Simulation summary

At the transition-state theory on r2SCAN+rVV10 level, the reaction O-Zr(MeCp)2(OMe)* + NH3 → O-Zr(MeCp)2(NH2)* + MeOH (co-reactant's ligand exchange; following O-H* + Zr(MeCp)2Me(OMe) → O-Zr(MeCp)2(OMe)* + CH4; the grafted Zr is bonded to one O of the surface) on α-cristobalite SiO2(101) at a hydroxyl coverage of 4.9 nm⁻² (one OH per silanol Si) (computational cell spanning 1.63 nm^2) (remark: this method missed its lab check on barriers; the products lie above the transition state) shows a log_10 r for barrier crossing from the gas phase (r in s⁻¹ per unoccupied site, p = 1 Torr, T = 100 °C) of 0.4, a log_10 r for barrier crossing from the gas phase (r in s⁻¹ per unoccupied site, p = 1 Torr, T = 200 °C) of 0.8, a log_10 r for barrier crossing from the gas phase (r in s⁻¹ per unoccupied site, p = 1 Torr, T = 300 °C) of 1.1, a log_10 r for barrier crossing from the gas phase (r in s⁻¹ per unoccupied site, p = 1 Torr, T = 400 °C) of 1.3, a log10 of the rate constant (s⁻¹) for reaction from the adsorbed state at 100 °C of 4.3 and a log10 of the rate constant (s⁻¹) for reaction from the adsorbed state at 200 °C of 6.0.

According to transition-state theory on HSE06-D3(BJ)//r2SCAN+rVV10 with a CCSD(T) cluster correction, the etch step (*N)2(*NH)SiBr + H2O(g) → (*N)2(*NH)Si(OH) + HBr(g) (H2O replacing Br) on β-Si3N4(0001) with 6.0 × 10¹⁴ NH2/cm² and 6.0 × 10¹⁴ NH/cm² (lateral cell size: 1.50 nm²) (remark: r2SCAN+rVV10 missed its lab check on barriers; the saddle may be that of another motion) has a common logarithm of the rate in s⁻¹ per empty site for crossing the barrier from the gas at 1 Torr and 25 °C of -19.6, a common logarithm of the rate in s⁻¹ per empty site for crossing the barrier from the gas at 1 Torr and 250 °C of -9.7, a common logarithm of the rate in s⁻¹ per empty site for crossing the barrier from the gas at 1 Torr and 600 °C of -4.2, a log10 of the rate constant in s⁻¹ for reaction from the adsorbed state at 25 °C of -15.8, a log10 of the rate constant in s⁻¹ for reaction from the adsorbed state at 250 °C of -3.0 and a log10 of the rate constant in s⁻¹ for reaction from the adsorbed state at 600 °C of 3.9.

According to transition-state theory on r2SCAN+rVV10, the etch step (*Ge)2(*GeBr)GeBr + MeOH(g) → (*Ge)2(*GeBr)Ge(OCH3) + HBr(g) (MeOH replacing Br) on Br-terminated Ge(100)-(2×1) (one Br per dimer atom) (lateral cell size: 1.28 nm²) (remark: this method missed its lab check on barriers; the saddle may be that of another motion) has a common logarithm of the rate in s⁻¹ per empty site for crossing the barrier from the gas at 1 Torr and 25 °C of -11.1, a common logarithm of the rate in s⁻¹ per empty site for crossing the barrier from the gas at 1 Torr and 250 °C of -6.0, a common logarithm of the rate in s⁻¹ per empty site for crossing the barrier from the gas at 1 Torr and 600 °C of -3.1, a log10 of the rate constant in s⁻¹ for reaction from the adsorbed state at 25 °C of -5.0 and a log10 of the rate constant in s⁻¹ for reaction from the adsorbed state at 250 °C of 1.3.

According to transition-state theory on rev-vdW-DF2//r2SCAN+rVV10, the ligand transfer F* + HBr → Br* + HF, which hands Br to a top In atom (originally bonded to 6 F) on InF3 (01-12) surface (in-plane supercell area: 1.17 nm2) (remark: r2SCAN+rVV10 missed its lab check on barriers) has a log10 of the pseudo-first-order rate constant in s⁻¹ per free site, from the gas at 1 Torr and 250 °C of 4.7, a log10 of the pseudo-first-order rate constant in s⁻¹ per free site, from the gas at 1 Torr and 350 °C of 4.4, a log10 of the rate constant (s⁻¹) from the adsorbed state at 150 °C of 11.5, a log10 of the rate constant (s⁻¹) from the adsorbed state at 250 °C of 11.7 and a log10 of the rate constant (s⁻¹) from the adsorbed state at 350 °C of 11.8.